## bare cubic TaN(100), distorted, MoO2Br2 adsorbed, slab cell with a surface area of 1.54 nm²
rev-vdW-DF2//r2SCAN+rVV10 results
remark: not checked against measurements; its electronic state is in doubt; the ideal slab's distortion is peculiar to this cell
molecular E_ads, negative for exothermic adsorption: -5.80 eV

## clean (111) facet of Cu, reaction C3H7O* → C3H7* + O* at a full inhibitor layer of isopropanol (bound by iPrOH → C3H7O* + ½ H2; 3.4 per nm²), slab cell with a surface area of 1.48 nm²
transition-state theory on optB88-vdW//r2SCAN+rVV10 results
remark: r2SCAN+rVV10 missed its lab check on layers' densities and losses; the product can fall back, so it assumes a further step that takes 1 s; the products may lie far above their lowest places; with estimated vibrations
log10 of the site-normalised net rate (s⁻¹) at 150 °C, parallel reactions not considered: -14.8
log10 of the site-normalised net rate (s⁻¹) at 250 °C, parallel reactions not considered: -11.9
log10 of the site-normalised net rate (s⁻¹) at 350 °C, parallel reactions not considered: -9.9
log10 of the site-normalised net rate (s⁻¹) at 450 °C, parallel reactions not considered: -8.5

## amorphous HfO2 with 6.7 OH per nm², reaction Hf(NEtMe)4 → Hf(NEtMe)3* + NEtMe* (Hf(NEtMe)4 = tetrakis(ethylmethylamido)hafnium), 1.19 nm² cell
rev-vdW-DF2//r2SCAN+rVV10 results
remark: not checked against measurements; one patch of a glass that a learned potential made
final-state energy with products adsorbed, relative to reactants at infinite separation: -0.48 eV

## bare W(110), reaction Hf(NMe2)4 → C8H23HfN4* + H* (by C-H scission; Hf(NMe2)4 = tetrakis(dimethylamido)hafnium) at a full inhibitor layer of butyltrihydroxysilane (bound by Si(nBu)(OH)3 → SiC4H11O3* + ½ H2; 5.4 per nm²), 1.48 nm² cell, gas at 10 Pa
transition-state theory on r2SCAN+rVV10 results
remark: not checked against measurements; from a constrained structure, not a true saddle; includes a rearrangement of the surface; other bonds change too; the inhibitors move aside, over an unknown barrier; with estimated vibrations
log10 of the pre-exponential factor for the reaction from the adsorbed state in s⁻¹ at 250 °C: 8.5
common logarithm of the forward reaction rate coefficient (per second, from the adsorbed state) at 250 °C: -69.6

## clean (0001) facet of Co, reaction [C4H9O3P]H* + MoCl5 → [C4H9O3P]MoCl4* + HCl at a full inhibitor layer of butylphosphonic acid (bound by BuPO3H2 → PC4H10O3* + ½ H2; 5.4 per nm²), less one molecule per cell,, slab cell with a surface area of 1.47 nm²
optB88-vdW//r2SCAN+rVV10 results
remark: not checked against measurements; its electronic state is in doubt
final-state energy with products adsorbed, relative to reactants at infinite separation: -0.61 eV

## a-SiO₂ (4.1 OH/nm²), reaction Mo(MeCp)(CO)2(NO) → Mo(MeCp)(CO)(NO)* + CO (Mo(MeCp)(CO)2(NO) = dicarbonyl(methylcyclopentadienyl)(nitrosyl)molybdenum) at a full inhibitor layer of acetic acid (bound by AcOH + OH* → C2H3O2* + H2O; 3.4 per nm²), 10 Pa gas pressure, 1.45 nm² cell
transition-state theory on r2SCAN+rVV10 results
remark: not checked against measurements; an unconfirmed saddle; one patch of a glass that a learned potential made; the slab has a lower form; with estimated vibrations
log10 of the pre-exponential factor for the reaction from the adsorbed state in s⁻¹ at 250 °C: 12.0
common logarithm of the forward reaction rate coefficient (per second, from the adsorbed state) at 250 °C: -7.1

## pristine TiN(100), reaction [CH3O]* + Mo(cht)(CO)3 → [CH3O]Mo(cht)(CO)2* + CO (Mo(cht)(CO)3 = tricarbonyl(cycloheptatriene)molybdenum) at a full inhibitor layer of trimethoxy(propyl)silane (bound by Si(nPr)(OMe)3 → SiC5H13O2* + CH3O*; 1.7 per nm²), less one molecule per cell,, slab cell with a surface area of 1.78 nm²
rev-vdW-DF2//r2SCAN+rVV10 results
remark: not checked against measurements; a spectator ligand has slipped on or left its metal; an unconfirmed saddle
transition-state energy relative to the separated reactants: -0.23 eV
barrier height measured from the adsorbed state: 1.16 eV

## model native oxide of W: a-WO₃, 4.1 OH nm⁻², reaction O-H* + HfCl4 → O-HfCl3* + HCl at a full inhibitor layer of trimethoxy(propyl)silane (bound by Si(nPr)(OMe)3 + H* → SiC5H13O2* + CH4O; 2.0 per nm²), less one molecule per cell,, slab cell with a surface area of 1.46 nm²
r2SCAN+rVV10 results
remark: not checked against measurements; an unconfirmed saddle; one patch of a glass that a learned potential made
transition-state energy relative to the separated reactants: -0.25 eV
barrier height measured from the adsorbed state: 1.34 eV
ΔETS = ETS(with inhibitor) − ETS(without inhibitor), best site on each surface: 0.57 eV

## bare molybdenum(110) versus amorphous Ta₂O₅, OH coverage 4.7 nm⁻², initial uptake of bis(cyclopentadienyl)dihydridomolybdenum with no inhibitor, p_precursor = 10 Pa
transition-state theory on optB88-vdW//r2SCAN+rVV10 (no better than guessing on published processes) results
remark: r2SCAN+rVV10 missed its lab check on sticking probabilities; first steps on ideal surfaces, not a film's selectivity; one patch of a glass that a learned potential made; the limits are for a further step that takes 1 s or no time; the slab has a lower form; this approach missed its lab check on selectivity; uptake on Mo(110) may be too high; uptake on Ta2O5 may be too low
lower limit of log_10[R_uptake(Mo(110))/R_uptake(Ta₂O₅)] at 150 °C: 0.0
log10(uptake rate on Mo(110) / uptake rate on Ta₂O₅) at 150 °C, upper limit: 4.3

## amorphous Si₂N₂O surface terminated with 1.7 NH₂, 3.4 OH and 3.4 NH groups per nm², reaction O-[C3H9Si]* + Ru(EtCp)2 → O-Ru(EtCp)* + [C3H9Si]EtCp (Ru(EtCp)2 = bis(ethylcyclopentadienyl)ruthenium) at a full inhibitor layer of (dimethylamino)trimethylsilane (bound by SiMe3(NMe2) + H* → SiC3H9* + C2H7N; 2.5 per nm²), 10 Pa gas pressure, 1.18 nm² cell
transition-state theory on HSE06-D3(BJ)//r2SCAN+rVV10 results
remark: not checked against measurements; from a constrained structure, not a true saddle; its edge-sharing tetrahedra may be unusually reactive; one patch of a glass that a learned potential made; the final products' energy is unknown; the slab has a lower form; with estimated vibrations
log10 of the site-normalised net rate (s⁻¹) at 150 °C, parallel reactions not considered: -60.4
log10 of the site-normalised net rate (s⁻¹) at 250 °C, parallel reactions not considered: -49.1
log10 of the site-normalised net rate (s⁻¹) at 350 °C, parallel reactions not considered: -41.5

## Si(100)-(2×1) with one Si–NH₂ and one Si–H per dimer and all Si–NH₂ sites along the same edge of the row, reaction MoOCl4 → MoCl4* + O*, 10 Pa gas pressure, 1.18 nm² cell
transition-state theory on rev-vdW-DF2//r2SCAN+rVV10 results
remark: this method missed its lab check on sticking probabilities; with estimated vibrations
log10 kr (reverse reaction, kr in s⁻¹) at 250 °C: -7.3
log10 of the reaction probability per surface collision at 250 °C: -0.8

## hydroxylated monoclinic ZrO2(-111), with 4.5 bridging OH per nm², reaction Ru(cymene)(chd) → Ru(cymene)* + chd (Ru(cymene)(chd) = (1,3-cyclohexadiene)(p-cymene)ruthenium), 1.33 nm² cell, gas at 10 Pa
transition-state theory on rev-vdW-DF2//r2SCAN+rVV10 results
remark: not checked against measurements; other bonds change too
Ea,des of the gaseous product at 250 °C (Arrhenius): 0.45 eV
log10 of the first-order rate constant for desorption of the gaseous product in s⁻¹ at 250 °C: 11.9

## pristine NiAl(110), reaction Hf(MeCp)2Me(OMe) → Hf(MeCp)2Me* + OMe* (Hf(MeCp)2Me(OMe) = methoxo(methyl)bis(methylcyclopentadienyl)hafnium), slab cell with a surface area of 0.92 nm²
r2SCAN+rVV10 results
remark: crowded by its periodic images
Bader partial charge on the reacting Hf atom in the transition-state structure: 2.05 e
Bader partial charge on the reacting O atom in the transition-state structure: -1.38 e

## bare Ru(0001), bis(ethylcyclopentadienyl)ruthenium adsorbed on a full inhibitor layer of (diethylamino)trimethylsilane (bound by SiMe3(NEt2) → SiC7H18N* + ½ H2; 1.9 per nm²), less one molecule per cell,, 1.57 nm² cell
r2SCAN+rVV10 results
remark: the inhibitors move aside, over an unknown barrier
closest Ru···Ru contact between the adsorbed molecule and the surface: 2.50 Å
closest approach of the molecule's C to any surface Ru atom: 2.15 Å
precursor Ru height relative to the top of the undisturbed layer (highest heavy atom): -2.5 Å
net charge of the adsorbed molecule by Bader charge analysis: -0.48 e

## a-Al₂O₃ (7.2 OH/nm²), reaction [C5H7O2]* + MoCl5 → Cl* + [C5H7O2]MoCl4* at a full inhibitor layer of acetylacetone (enol) (bound by Hacac + OH* → C5H7O2* + H2O; 3.6 per nm²), less one molecule per cell,, 10 Pa gas pressure, 1.11 nm² cell
transition-state theory on r2SCAN+rVV10 results
remark: not checked against measurements; an unconfirmed saddle; one patch of a glass that a learned potential made; the product can fall back, so it assumes a further step that takes 1 s; the slab has a lower form; with estimated vibrations
log10 of the site-normalised net rate (s⁻¹) at 250 °C, parallel reactions not considered: -13.5
log10 of the site-normalised net rate (s⁻¹) at 400 °C, parallel reactions not considered: -13.6
log10 of the site-normalised net rate (s⁻¹) at 550 °C, parallel reactions not considered: -13.6

## amorphous MoO3 with 4.1 OH per nm² (a model of molybdenum's native oxide), carrying the product of Ru(dmbd)(CO)3 → Ru(dmbd)(CO)2* + CO, H2 adsorbed, slab cell with a surface area of 1.46 nm²
r2SCAN+rVV10 results
remark: one patch of a glass that a learned potential made; the precursor's own reaction is doubtful
closest approach of the molecule's H to any surface Ru atom: 1.79 Å
relative lengthening of the adsorbate's most stretched H-H bond on adsorption: 13 %
net charge of the adsorbed molecule by Bader charge analysis: 0.08 e

## wurtzite CoO(0001) with 5.7 bridging OH per nm² (a model of cobalt's native oxide), reaction Ru(tmm)(CO)3 → C7H5O3Ru* + H* (by C-H scission, and then H2O leaves to the gas; Ru(tmm)(CO)3 = tricarbonyl(trimethylenemethane)ruthenium) at a full inhibitor layer of ethanol (bound by EtOH + OH* → C2H5O* + H2O; 5.7 per nm²), less one molecule per cell,, 1.40 nm² cell, gas at 10 Pa
transition-state theory on optB88-vdW//r2SCAN+rVV10 results
remark: not checked against measurements; from a constrained structure, not a true saddle; other bonds change too; the inhibitors move aside, over an unknown barrier; this method nearly closes the oxide's gap; with estimated vibrations
log10 of the site-normalised net rate (s⁻¹) at 150 °C, parallel reactions not considered: -21.9
log10 of the site-normalised net rate (s⁻¹) at 250 °C, parallel reactions not considered: -17.2
log10 of the site-normalised net rate (s⁻¹) at 350 °C, parallel reactions not considered: -14.1

## β-Si3N4(0001) with 6.0 OH and 6.0 NH per nm², carrying the product of O-H* + Mo(C6H6)2 → O-Mo(C6H6)(C6H6·H)*, reaction Mo(C6H6)(C6H6·H)* + H2 → MoH(C6H6)* + C6H6·H2, 1.50 nm² cell
r2SCAN+rVV10 results
remark: the slab has a lower form
newly formed Mo-H bond length in the product: 1.71 Å

## Co(0001), with a full layer of H in fcc hollows versus methylated amorphous SiO2 (a model of SiOCH), with 2.8 Si-CH3 and 1.4 OH per nm², initial uptake of bis(ethylcyclopentadienyl)ruthenium with no inhibitor, p_precursor = 10 Pa
transition-state theory on optB88-vdW//r2SCAN+rVV10 (no better than guessing on published processes) results
remark: r2SCAN+rVV10 missed its lab check on sticking probabilities; first steps on ideal surfaces, not a film's selectivity; one patch of a glass that a learned potential made; the slab may have a lower form; this approach missed its lab check on selectivity; uptake on H-covered Co may be too high; uptake on SiOCH may be too high
log10 of the uptake rate on Co covered with H relative to that on SiOCH, 250 °C: 1.1
log10 of the uptake rate on Co covered with H relative to that on SiOCH, 350 °C: 0.2

## Si₀.₅Ge₀.₅(100) whose mixed Si-Ge dimers bear OH on Si and H on Ge, on alternating sides of the row, reaction Ge-H* + Ru(tmm)(CO)3 → Ge-Ru(CO)3(tmm·H)* (Ru(tmm)(CO)3 = tricarbonyl(trimethylenemethane)ruthenium), slab cell with a surface area of 1.22 nm²
rev-vdW-DF2//r2SCAN+rVV10 results
remark: r2SCAN+rVV10 missed its lab check on barriers; one random arrangement of the alloy
barrier height measured from the adsorbed state: 1.58 eV
transition-state energy relative to the separated reactants: 1.03 eV

## clean (111) facet of Ir, MoO2Cl2 adsorbed on a full inhibitor layer of aniline (bound by aniline → aniline*; 1.3 per nm²), 10 Pa gas pressure, 1.59 nm² cell
transition-state theory on optB88-vdW//r2SCAN+rVV10 results
remark: not checked against measurements; with estimated vibrations
log10(θ) at adsorption-desorption equilibrium for the intact molecule, 400 °C, reactions ignored: 0.0

## AlN(0001), with NH2 on three in four of the top Al atoms and NH3 on the rest, carrying the product of Ru(chd)(CO)3 → Ru(chd)(CO)2* + CO, reaction Ru(chd)(CO)2* + H2 → Ru(chd)(CO)2(H2) (which leaves the surface), slab cell with a surface area of 1.00 nm²
r2SCAN+rVV10 results
remark: not checked against measurements; a barrierless path may exist; the polar slab has an unscreened field; the surface rearranged as it relaxed
barrier height measured from the adsorbed state: 0.54 eV
transition-state energy relative to the separated reactants: 0.15 eV

## Cu2O(100) with 5.6 bridging OH per nm² (a model of copper's native oxide), carrying the product of Mo(C6H6)2 → C12H11Mo* + H* (by C-H scission), reaction Mo(C6H6)(C6H5)* + H2 → Mo(C6H5)(H2)* + C6H6 (with the co-reactant's H-H bond parted), 1.43 nm² cell, gas at 10 Pa
transition-state theory on HSE06-D3(BJ)//r2SCAN+rVV10 results
remark: not checked against measurements; a higher saddle may lie on the way; a lower path may exist; an approximate top, which may be no true saddle; an unconfirmed saddle; the precursor's own reaction is doubtful; with estimated vibrations
log10 of the site-normalised net rate (s⁻¹) at 150 °C, parallel reactions not considered: -12.9
log10 of the site-normalised net rate (s⁻¹) at 250 °C, parallel reactions not considered: -9.7
log10 of the site-normalised net rate (s⁻¹) at 350 °C, parallel reactions not considered: -7.5
log10 of the site-normalised net rate (s⁻¹) at 450 °C, parallel reactions not considered: -5.9

## bare Mo(110), MoCl5 adsorbed on a full inhibitor layer of (dimethylamino)dimethyl(3,3,3-trifluoropropyl)silane (bound by SiMe2(C2H4CF3)(NMe2) → SiC7H15NF3* + ½ H2; 2.0 per nm²), 1.54 nm² cell, gas at 10 Pa
transition-state theory on rev-vdW-DF2//r2SCAN+rVV10 results
remark: not checked against measurements; the adsorbed precursor is ionized, so this holds only at about one per cell; with estimated vibrations
log10(θ) at adsorption-desorption equilibrium for the intact molecule, 400 °C, reactions ignored: -1.4